First-principles data

At the PBEsol ΔSCF on HSE06 geometries level, a C atom (bonded to 1 C at 1.63 Å and 3 Si at 1.91 to 1.95 Å; bonded to the added C; 3.6 Å into the 4H-SiC from the interface) at C on Si's site (charge 0; 2.3 Å into the 4H-SiC from the interface) in a stack of nitrided SiO2 film on a 4H-SiC(11-20) substrate (remark: atoms' shifts narrowly missed their lab check; one small model of the interface) shows a C 1s CLS vs. the same atom with the defect absent of 0.66 eV, a C 1s binding-energy shift excluding final-state screening, vs. the same atom with no defect of 0.76 eV and a C 1s chemical shift due to final-state effects, relative to the same atom in the defect-free system of -0.10 eV.
According to PBEsol ΔSCF on r2SCAN+rVV10 geometries, a C atom (bonded to 3 H and C; one of 6 alike) of intact adsorbed Ga(iPr)3 on α-cristobalite SiO2(101) with 4.9 single silanols per nm² (coverage 0.61 per nm²) (remark: not checked against measurements) has a core-level C 1s binding-energy shift (relative to C bonded to 3 H and C in gaseous Ga(iPr)3, a mean over 6 such atoms) of -0.89 eV.
According to RPBE ΔSCF on r2SCAN+rVV10 geometries, a C atom (bonded to H and 2 C, and to Ru of the surface; C-C 1.44 to 1.45 Å, C-surface Ru 2.42 Å) of intact adsorbed Mo(C6H6)2 on bare Ru(0001) surface (adsorbate coverage of 0.99 per nm²) (remark: not checked against measurements; partly dissociated, with a bond stretched by over 18%; at best metastable, as a reacted form is lower) has a core-level C 1s binding-energy shift (relative to C bonded to H, 2 C and Mo in gaseous Mo(C6H6)2, after adding the adsorbate-free surface's work function) of -0.51 eV.
At the r2SCAN ΔSCF on r2SCAN+rVV10 geometries level, a C atom (bonded to 2 H, O and C; one of 4 alike) of intact adsorbed Si(OEt)4 on clean monoclinic HfO2(-111) surface (adsorbate coverage of 0.76 per nm²) (remark: not checked against measurements) shows a ΔEB(C 1s) relative to gas-phase tetraethyl orthosilicate (C bonded to 2 H, O and C) of -0.16 eV, an initial-state part of the C 1s shift (relative to C bonded to 2 H, O and C in gaseous Si(OEt)4) of 1.03 eV and a final-state (screening) part of the C 1s shift (relative to C bonded to 2 H, O and C in gaseous Si(OEt)4) of -1.19 eV.